Calculated properties

[r2SCAN+rVV10] Th6As2P3S [C2/m, monoclinic]: ratio of absorption cross-section to particle volume for a small sphere suspended in water at wavelengths of 400 to 700 nm = 20 μm²/μm³, ratio of absorption cross-section to particle volume for a small sphere suspended in water at wavelengths of 700 to 1350 nm = 14 μm²/μm³